DFT results

[r2SCAN+rVV10] HgZnSeS (R3m): magnetic moment = 0.00 μB per atom
[r2SCAN] Sc3HfN4 (Cmmm): magnetic moment = 0.00 μB per atom
[r2SCAN] Sc2Ni2Pb (Cmmm): magnetic moment = 0.00 μB per atom
[r2SCAN] Hf4TiC5 (I4/m): magnetic moment = 0.00 μB per atom
[r2SCAN] CoTe (cobalt(II) telluride) (P6_3/mmc): magnetic moment = 0.00 μB per atom
[r2SCAN] Ca3Ga3TaSi2O14 (P321): magnetic moment = 0.00 μB per atom
[r2SCAN] BiSc6Te4 (Cmcm) (remark: the magnetic order is undecided): magnetic moment = 0.22 μB per atom
[r2SCAN] Pd3Se8 (R-3): magnetic moment = 0.00 μB per atom
[r2SCAN] Ba2Ir3O8 (C2/m): magnetic moment = 0.00 μB per atom
[HSE06+D3] wurtzite CdSe (P63mc): magnetic moment = 0.00 μB per atom
[r2SCAN] Ca3BiO6 (R-3): magnetic moment = 0.10 μB per atom
[r2SCAN] LaPt2Si2 (P4/nmm): magnetic moment = 0.00 μB per atom
[r2SCAN] Mn5Co (Cmmm): magnetic moment = 0.00 μB per atom
[r2SCAN+U] SrV3O8 (C2/m) (remark: the magnetic order is undecided): magnetic moment = 0.08 μB per atom
[r2SCAN] Zn2TeO5 (Cmcm): magnetic moment = 0.00 μB per atom
[r2SCAN] BaIn6 (Cmmm): magnetic moment = 0.00 μB per atom
[r2SCAN] Ta2Be (I4/mcm): magnetic moment = 0.00 μB per atom
[r2SCAN] cubic magnesium hexafluorozirconate: magnetic moment = 0.00 μB per atom
[r2SCAN+U] BiCu7O12 (Im-3): magnetic moment = 0.00 μB per atom
[r2SCAN] Ti3V2Mn3 (Immm): magnetic moment = 0.00 μB per atom
[r2SCAN+rVV10] Rb2Ge2S5 (C2/c): magnetic moment = 0.00 μB per atom
[r2SCAN] Fe2Ga3 (P-3m1) (remark: the magnetic order is undecided): magnetic moment = 0.00 μB per atom
[r2SCAN+rVV10] In2AlSb3 (I-4m2): magnetic moment = 0.00 μB per atom
[r2SCAN] Sr2NiIrO6 (I4/m): magnetic moment = 0.00 μB per atom